When Al replacing Nb in zeta-Nb2O5 is calculated with DD-RSH-CAM (remark: a charge may not be stable), the emission width at 300 K (electron capture at charge -1) is 0.81 eV.
When an O atom (bonded to 3 In and 1 Zn; 3.60 Å from the defect) at interstitial H (charge -1; as H on metal; nearest metals Zn at 1.6 Å, Zn at 1.7 Å, In at 2.9 Å, In at 3.1 Å and Zn at 3.3 Å) in amorphous InGaZnO_x (In/Ga/Zn molar ratio 2/1/3) is calculated with r²SCAN (remark: such values missed their lab check; a learned potential made the glass; usually not the lowest form at this charge), the quadrupole coupling C_Q of ¹⁷O is 3.21 MHz and the field-gradient asymmetry η is 0.36.
When the gas-phase oxidative addition WCp2 + NH3 → WH(NH2)Cp2 is calculated with PW6B95-D3(BJ)//ωB97X-D3(BJ) (remark: the same calculation in ωB97M-V missed its lab check on activation energies; strong spin-orbit coupling is left out), the activation enthalpy at 298 K (from separated reactants, singlet path) is 22.9 kJ/mol.
We ran r²SCAN+rVV10 on AlEt3 adsorbed on Si(100)-(2×1), with one H on each dimer atom (associative (non-dissociative) adsorption at 0.85 nm⁻²) and found that its net Bader charge on the adsorbate is -0.01 e and its vacuum level shift on adsorption is 0.20 eV.
When the reaction In(C2H5)2* + F* + C2H6(g) → In(C2H5)3* + HF(g) at a top In atom (originally bonded to 6 F) on InF3(01-12) slab (surface area of 1.17 nm² per cell) is calculated with HSE06-D3(BJ)//r²SCAN+rVV10 (remark: not checked against measurements; a ligand is more a radical than an anion; a state may be metastable; electrons also move or pair; its electronic state is in doubt), the reaction energy of the ligand's uptake is 3.51 eV.
When a Si atom (bonded to N and 3 C) of intact adsorbed SiMe3(NMe2) on bare monoclinic HfO2(-111) (coverage 0.76 per nm²) is calculated with HSE06 ΔSCF on r²SCAN+rVV10 geometries (remark: its lab check passed, but had no case like this), the core-level Si 2p3/2 binding energy (from the vacuum level of the adsorbate-free surface, calibrated to one measured line) is 106.27 eV.
We ran HSE06 on interstitial H in monoclinic ZrO2 in P21/c (charge 0, spin 1/2, about C1 symmetry, nucleus: Zr with 7 O at 2.05 to 2.30 Å, 5.71 Å from the atom with the most spin) (remark: hardly checked against measurements for such a metal; this charge is never the stable one; the orbital term is left out, and may be large; the isotropic part lacks core polarization) and found that its axial ⁹¹Zr hyperfine coupling b (A∥ = a + 2b) is 0.39 MHz.
When Pca2₁ HfO2 with 6.25% Al on cation sites, compensated by vacancies on 1.56% of O sites (biaxially strained (-1%) (001) film, one Hf30Al2O63 special quasi-random supercell, monodomain state, direction 1 the long axis and direction 3 the polar axis, with P measured from fluorite) is calculated with r²SCAN+rVV10 (remark: not checked against measurements), the elastic constant C11 is 385 GPa, the elastic constant C22 is 413 GPa, the elastic constant C33 is 427 GPa, the elastic constant C23 is 146 GPa, the elastic constant C13 is 114 GPa and the elastic constant C12 is 165 GPa.
When Cu on Ga's site in CuAu-I ordered InGaAs2 in P-4m2 (an ordered alloy, in its lowest form at each charge) is calculated with r²SCAN (remark: not checked against measurements), the lowest principal value of the elastic dipole (positive if it expands the crystal) (charge -1, Fermi level at the valence band top) is -3.6 eV, the middle principal value of the elastic dipole (positive if it expands the crystal) (charge -1, Fermi level at the valence band top) is -2.0 eV and the highest principal value of the elastic dipole (positive if it expands the crystal) (charge -1, Fermi level at the valence band top) is -2.0 eV.
We ran r²SCAN on a Ce substitutional in C in Fd-3m, No. 227 and found that its Bader charge of the Ce atom (defect charge +2) is 1.61 e, its Bader charge of the Ce atom (defect charge +1) is 1.59 e, its Bader charge of the Ce atom (defect charge 0) is 1.58 e and its Bader charge of the Ce atom (defect charge -1) is 1.45 e.
We ran PBEsol on F at an interstitial site in Ag in Fm-3m, No. 225 (remark: not checked against measurements) and found that its formation energy relative to that of F's most stable site is 0.61 eV.
When a single W adatom on bare WC(0001), ending in W (without surface reaction) is calculated with r²SCAN+rVV10 (remark: this method missed its lab check), the binding energy against the free atom (positive if bound) is 6.13 eV.
When the breaking of the Ge-O bond in a cluster model of SiGe oxide, Ge(OH)2F-OSiH3, on reaction with HCl in the aqueous phase (associative mechanism, 3 additional explicit waters, preformed etchant complex at 1 mol/L) is calculated with B3LYP-D4/C-PCM (remark: this method missed its lab check), the Gibbs energy rise at 25 °C (between the two points that set ωB97M-V's barrier) is 23.2 kJ/mol.
We ran RPBE on rescaled r²SCAN geometries on a free-standing 1.34 nm diameter [110] nanowire of Nb in Im-3m, No. 229 (36 atoms per unit cell) (remark: this method missed its lab check on elements' work functions) and found that its work function is 3.54 eV.
When the reaction [C5H7O2]* + TiCl4 → Cl* + [C5H7O2]TiCl3* at a full inhibitor layer of acetylacetone (enol) (bound by Hacac → C5H7O2* + ½ H2; 3.4 per nm²) on pristine (100) surface of TiN (1.78 nm² supercell, gas pressure 10 Pa) is calculated with transition-state theory on r²SCAN+rVV10 (remark: not checked against measurements; from a constrained structure, not a true saddle; in the adsorbed product the ligand only bridges to the surface; other bonds change too; the top may be a constrained point on the way into the layer; with estimated vibrations), the log10 of the reverse rate constant in s⁻¹ (250 °C) is -0.6.
We ran r²SCAN-D4//ωB97X-D3(BJ) on the gas-phase dissociative ionization e⁻ + Ta(OMe)5 → Ta(OMe)4⁺ + OCH3 + 2 e⁻ (remark: not checked against measurements) and found that its thermochemical threshold energy at 0 K is 8.79 eV.
We ran B2GP-PLYP-D3(BJ)//ωB97X-D3(BJ) on the gas-phase ion-pair formation e⁻ + Ru(PhEt) → Ru⁻ + PhEt⁺ + e⁻ (PhEt: ethylbenzene) (remark: not checked against measurements; an atom's spin-orbit lowering may be too small) and found that its thermochemical threshold energy at 0 K is 9.95 eV.
We ran r²SCAN on an O atom (neighbours Ga at 1.82 Å (which has 3 O), Zn at 1.92 Å (4 O), In at 2.24 Å (6 O); 1.96 Å from the defect) at an O vacancy (charge +1; the missing O was bonded to 1 Ga and 2 Zn; nearest metals Ga at 1.5 Å, Zn at 1.8 Å, Zn at 2.1 Å, Zn at 3.4 Å and Ga at 3.6 Å) in low-density a-InGaZnO4 (ρ = 5.24 g/cm³) (remark: not checked against measurements; a learned potential made the glass; this form is never the stable one in HSE06) and found that its isotropic ¹⁷O hyperfine coupling is -48.5 MHz, its principal ¹⁷O hyperfine value (smallest in size) is -35.6 MHz, its principal ¹⁷O hyperfine value (middle in size) is -35.8 MHz and its principal ¹⁷O hyperfine value (largest in size) is -74.0 MHz.
We ran transition-state theory on r²SCAN+rVV10 on the reaction Mo(NtBu)2(NMe2)2 → Mo(NtBu)2(NMe2)* + NMe2* (Mo(NtBu)2(NMe2)2 = bis(tert-butylimido)bis(dimethylamido)molybdenum) at a full inhibitor layer of trimethoxy(propyl)silane (bound by Si(nPr)(OMe)3 → SiC5H13O2* + CH2O* + ½ H2; 2.0 per nm²) on clean (110) surface of tungsten (1.48 nm² supercell, gas pressure 10 Pa) (remark: not checked against measurements; the inhibitors move aside, over an unknown barrier; with estimated vibrations) and found that its Arrhenius activation energy of the reaction from the adsorbed state (250 °C) is 3.33 eV, its log10 of the prefactor of the reaction from the adsorbed state in s⁻¹ (250 °C) is 9.3, its log10 of the rate constant of the reaction from the adsorbed state in s⁻¹ (250 °C) is -22.8 and its log10 of the reaction probability per collision (250 °C) is -35.0.
When hydrogen occupying interstitial sites at the (110) twin boundary of MnP-structured NiSi (1.47 at/nm² of solute) is calculated with PBEsol + Landauer transport (remark: the same calculation in r2SCAN missed its lab check on pure metals' clean boundaries), the specific resistance added to the clean boundary's is 0.010 fΩ m², the specific resistance is 1.16 fΩ m², the mean electron reflection probability is 41.6 % and the Landauer conductance per area is 0.3602 ×10¹⁵ S/m².
We ran r²SCAN+rVV10 on a Si atom (in SiH; bonded to H, and to 3 Ir of the surface) of reacted SiH4 (split into SiH (on Ir) and 3 × H (on Ir)) on bare Ir(111) (coverage 0.98 per nm²) (remark: other products may be lower) and found that its bond length Si-H is 1.48 Å, its shortest bond length Si-Ir (to the surface) is 2.28 Å, its longest bond length Si-Ir (to the surface) is 2.32 Å and its height above the adsorbate-free surface's top heavy atom is 1.8 Å.
We ran PBEsol ΔSCF on r²SCAN+rVV10 geometries on a C atom (in C5H9N2, which has no bond to the surface; bonded to H, C and N; one of 2 alike) of reacted 1,3-dimethylimidazol-2-ylidene (turned into C5H9N2 (with H from the slab, with no bond to the surface)) on α-cristobalite SiO2(101) with 4.9 Q³ silanols/nm² (adsorbate coverage of 0.61 per nm²) (remark: not checked against measurements; other products may be lower) and found that its core-level C 1s binding-energy shift (relative to C bonded to H, C and N in gaseous IMe) is 1.20 eV.
When an ordered monolayer of the sulfonic acid C12H26O3S (R-SO3H → RSO3* + ½ H2, R = dodecyl) on pristine (110) facet of Mo (Γ = 3.58 molecules nm⁻², 1/cell) is calculated with rev-vdW-DF2 (remark: this kind of calculation missed its lab check; such changes were mostly too negative), the change in work function on coating is -2.72 eV.
When an O vacancy defect in rutile (TiO2) (charge 0, spin 1, about C1 symmetry, nucleus: O with 3 Ti at 1.88 to 1.98 Å, 5.8 Å from the atom with the most spin) is calculated with HSE06, the principal ¹⁷O hyperfine value (smallest in size) is 0.13 MHz, the principal ¹⁷O hyperfine value (middle in size) is 4.49 MHz, the principal ¹⁷O hyperfine value (largest in size) is 5.59 MHz and the core-polarization part of the isotropic ¹⁷O hyperfine coupling is -0.64 MHz.